DFT results

NiP5O14 [P21/c] was studied in r2SCAN+U, where its opposite-spin valence band edge below the VBM equals 0.06 eV and its width of the fully spin-polarized energy window above the CBM equals 5.60 eV.
monoclinic CsMgPdCl6 [C2] was studied in r2SCAN+rVV10, where its opposite-spin valence band edge below the VBM equals 0.98 eV and its width of the fully spin-polarized energy window above the CBM equals 0.18 eV.
Within r2SCAN+U, monoclinic CeYCl5 [P21/m] is found to have an opposite-spin valence band edge below the VBM of 3.80 eV and a width of the fully spin-polarized energy window above the CBM of 0.17 eV.
Y6RhBr10 [P-1] was studied in r2SCAN+rVV10, where its opposite-spin valence band edge below the VBM equals 0.07 eV and its width of the fully spin-polarized energy window above the CBM equals 0.60 eV.
Within r2SCAN+U, monoclinic Mn3Ti3Te2O16 [Cm] is found to have an opposite-spin valence band edge below the VBM of 1.16 eV and a width of the fully spin-polarized energy window above the CBM of 0.01 eV.
rhombohedral ZnMnCr2O6 [R3] was studied in r2SCAN+U, where its opposite-spin valence band edge below the VBM equals 1.13 eV and its width of the fully spin-polarized energy window above the CBM equals 0.89 eV.
Within r2SCAN, tetragonal BaZnAm2O5 [I4/mcm] is found to have an opposite-spin valence band edge below the VBM of 1.97 eV and a width of the fully spin-polarized energy window above the CBM of 2.40 eV.
Within r2SCAN+rVV10, triclinic C10H18Cl4CuN4 [P-1] is found to have an opposite-spin valence band edge below the VBM of 0.04 eV and a width of the fully spin-polarized energy window above the CBM of 3.38 eV.
Rb2NaCeBr6 [P21/c] was studied in r2SCAN+U, where its opposite-spin valence band edge below the VBM equals 1.55 eV and its width of the fully spin-polarized energy window above the CBM equals 0.87 eV.
monoclinic C28H22CuF12N8OP2 [C2] was studied in r2SCAN+rVV10, where its opposite-spin valence band edge below the VBM equals 0.70 eV and its width of the fully spin-polarized energy window above the CBM equals 0.41 eV.
Cs2TlPu3O12 [C2/m] was studied in r2SCAN+U, where its opposite-spin valence band edge below the VBM equals 0.71 eV and its width of the fully spin-polarized energy window above the CBM equals 0.43 eV.
Within r2SCAN+rVV10, KMgCrTe3 [P21/m] is found to have an opposite-spin valence band edge below the VBM of 0.22 eV and a width of the fully spin-polarized energy window above the CBM of 1.21 eV.
Within r2SCAN, trigonal NaGd(SO4)2·H2O [P3221] is found to have an opposite-spin valence band edge below the VBM of 0.02 eV and a width of the fully spin-polarized energy window above the CBM of 1.90 eV.
monoclinic C10H14N8NiO2 [C2/m] was studied in r2SCAN+rVV10, where its opposite-spin valence band edge below the VBM equals 0.10 eV and its width of the fully spin-polarized energy window above the CBM equals 1.28 eV.
Within r2SCAN+U, tetragonal GaCrVO6 [P42nm] is found to have an opposite-spin valence band edge below the VBM of 0.35 eV and a width of the fully spin-polarized energy window above the CBM of 0.78 eV.
Within r2SCAN+rVV10, triclinic C30H28CuN8O6S2 [P-1] is found to have an opposite-spin valence band edge below the VBM of 0.12 eV and a width of the fully spin-polarized energy window above the CBM of 0.03 eV.
Within r2SCAN+U, triclinic Rb2CuCr4O14·2H2O [P-1] is found to have an opposite-spin valence band edge below the VBM of 0.04 eV and a width of the fully spin-polarized energy window above the CBM of 0.30 eV.
Within r2SCAN+U, cubic Bi12CoO20 [I23] is found to have an opposite-spin valence band edge below the VBM of 0.24 eV and a width of the fully spin-polarized energy window above the CBM of 1.30 eV.
TlGdP4O12 [C2/c] was studied in r2SCAN, where its opposite-spin valence band edge below the VBM equals 0.02 eV and its width of the fully spin-polarized energy window above the CBM equals 0.70 eV.
AlV3O6 [C2] was studied in r2SCAN+U, where its opposite-spin valence band edge below the VBM equals 0.33 eV and its width of the fully spin-polarized energy window above the CBM equals 0.79 eV.
Within r2SCAN+U, rhombohedral Fr2KVF6 [R-3m] is found to have an opposite-spin valence band edge below the VBM of 3.44 eV and a width of the fully spin-polarized energy window above the CBM of 1.23 eV.
monoclinic LiCr2F6 [Pc] was studied in r2SCAN+U, where its opposite-spin valence band edge below the VBM equals 4.74 eV and its width of the fully spin-polarized energy window above the CBM equals 1.17 eV.
Within r2SCAN+rVV10, rhombohedral Cs3Y3USe8 [R-3m] is found to have an opposite-spin valence band edge below the VBM of 1.08 eV and a width of the fully spin-polarized energy window above the CBM of 0.77 eV.
Within r2SCAN, cubic KRaEuWO6 [F-43m] is found to have an opposite-spin valence band edge below the VBM of 0.35 eV and a width of the fully spin-polarized energy window above the CBM of 2.28 eV.
Within r2SCAN+U, orthorhombic Fe2OF3 [Cmcm] is found to have an opposite-spin valence band edge below the VBM of 1.34 eV and a width of the fully spin-polarized energy window above the CBM of 2.55 eV.
Within r2SCAN+U, orthorhombic Cu4O(PO4)2 [Pnma] is found to have an opposite-spin valence band edge below the VBM of 0.08 eV and a width of the fully spin-polarized energy window above the CBM of 0.26 eV.
Within r2SCAN+rVV10, triclinic C16H24CoN6O12 [P-1] is found to have an opposite-spin valence band edge below the VBM of 0.37 eV and a width of the fully spin-polarized energy window above the CBM of 0.00 eV.
Within r2SCAN+U+rVV10, triclinic RbHgFe2I8 [P1] is found to have an opposite-spin valence band edge below the VBM of 0.09 eV and a width of the fully spin-polarized energy window above the CBM of 1.12 eV.
orthorhombic C7H5CuN3O2 [Pnma] was studied in r2SCAN+rVV10, where its opposite-spin valence band edge below the VBM equals 0.27 eV and its width of the fully spin-polarized energy window above the CBM equals 1.62 eV.
Within r2SCAN, Rb3CmF8 [I4/mmm] is found to have an opposite-spin valence band edge below the VBM of 0.36 eV and a width of the fully spin-polarized energy window above the CBM of 2.51 eV.
tetragonal Cs3FeBr5 [I4/mcm] was studied in r2SCAN+U+rVV10, where its opposite-spin valence band edge below the VBM equals 0.46 eV and its width of the fully spin-polarized energy window above the CBM equals 1.17 eV.
Within r2SCAN+rVV10, monoclinic Rb3YU2Te6 [C2/m] is found to have an opposite-spin valence band edge below the VBM of 1.43 eV and a width of the fully spin-polarized energy window above the CBM of 0.29 eV.